Simulation summary

MgO (space group Fm-3m), B on Mg's site next to Ti on Mg's site, charge +2, spin 1/2, about C1 symmetry, nucleus: O with 5 Mg at 2.09 to 2.14 Å and 1 Ti at 2.15 Å, 2.15 Å from the atom with the most spin by r²SCAN on HSE06 geometries (remark: in a test radical the isotropic part was over 25% off the all-electron value) → isotropic ¹⁷O hyperfine constant A_iso -1.48 MHz, A_dip(¹⁷O) (A∥ = A_iso + 2A_dip) -2.47 MHz
Si2Cl6* → SiCl2SiCl3* + Cl* on Si-terminated ZrSi2(021) (c < a < b) by harmonic transition-state theory on rev-vdW-DF2 (remark: this method missed its lab check on barriers; an adsorbed state has a lower form, perhaps behind a barrier; DFT didn't follow the whole path) → log10(k_f/s⁻¹) at 200 °C 10.1, log10(k_f/s⁻¹) at 300 °C 10.4, log10(k_f/s⁻¹) at 400 °C 10.6
interstitial H in amorphous Sn-Zn oxide (Sn:Zn = 1:2), 154-atom sample no. 3 by HISS (remark: a learned potential made the glass; the activation energy is too high, to judge by measurements on In-Ga-Zn oxides) → macroscopic migration barrier, highest saddle on the easiest long-range path minus deepest-site energy, q = +1 1.48 eV
Q³ α-cristobalite SiO2(101) surface (4.9 SiOH nm⁻²), band of the O-H stretch of weakly hydrogen-bonded OH bonded to Si (the lower in wavenumber of 2 such; one mode per cell) at the reacting site after the step O-H* + HfCp2Me2 → O-Hf(C5H5)2Me* + CH4, 1.6 nm² per periodic cell by rev-vdW-DF2 (remark: such values missed their lab check in r2SCAN+rVV10; the product may have lower forms) → harmonic frequency ω 3509 cm⁻¹
sapphire (Al2O3), Hf substitutional on Al complexed with a vacancy on the Al sublattice (HfAl–VAl), minimum-energy configuration at every charge state by DD-r²SCAN (remark: not checked against measurements) → Ω_rel at q = 0 12.8 Å^3
In3AlAs4 (space group P-43m), Re substitutional on Al (ReAl), chemically ordered alloy by r²SCAN+rVV10 → Bader charge of the Re atom in charge state +2 0.57 e, Bader charge of the Re atom in charge state +1 0.51 e, Bader charge of the Re atom in charge state 0 0.43 e
ZrSiO4 (space group I4_1/amd), vacancy on the Zr sublattice (VZr), μ_tot(q = -2) = 0 μB, μ_tot(q = -3) = 1 μB by DD-r²SCAN (remark: one charge is never the lowest (negative U)) → (−2/−3) defect level above the top of the valence band 2.63 eV, (−2/−3) defect level below the bottom of the conduction band 5.05 eV
Al(CH3CH(CH2)CH3)2Cl adsorbed on Al/Cu-terminated η2-CuAl(001) (axes b < c < a) by optB88-vdW//rev-vdW-DF2 (remark: the same calculation in rev-vdW-DF2 missed its lab check) → adsorbate binding energy (negative = attractive) -2.13 eV, reaction energy to form it from solid aluminum and gaseous CH4, HCl and H2 1.64 eV
reactant complex (RC) for the ligand-exchange reaction TiH2F2 + AlH3 → TiH3F + AlH2F in the gas phase, singlet spin state by ωB97X-D3(BJ) → Ti-F internuclear distance for the bond broken in going from reactants to products 1.75 angstrom, Ti-F MBO (bond broken on reaction) 0.99, Al-H internuclear distance for the bond broken in going from reactants to products 1.73 angstrom, Al-H MBO (bond broken on reaction) 0.43, Ti-H bond distance (bond that forms during the reaction) 1.80 angstrom, MBO(Ti–H) for the bond formed during the reaction 0.51
reaction Ta((CH3)3CN)(HN(CH3)2)(N(CH3)2)2(NH2)* → Ta((CH3)3CN)(N(CH3)2)2(NH2)* + HN(CH3)2* on N-terminated ε-TaN(10-11) by optB88-vdW//rev-vdW-DF2 (remark: this method puts whole depositions too far uphill) → ΔE_rxn (species adsorbed separately) -2.17 eV
EtOH adsorbed on bare tetragonal SrTiO3(001), SrO-ended, coverage 0.83 per nm², reacted: split into C2H5O (on Sr) and H (on O), 1 O-H bond opened by r²SCAN+rVV10 (remark: the real surface's reconstruction is left out) → nonlocal dispersion contribution to the adsorption energy -0.20 eV
beta-PbF2 (111), reaction PbH* + F* + H2(g) → PbH2* + HF(g) at a top Pb atom (originally bonded to 7 F), 1.35 nm² slab cell by ωB97M-V//r²SCAN+rVV10 (remark: not checked against measurements; a state may be metastable; may include a rearrangement of the surface) → reaction energy of the ligand uptake step 1.51 eV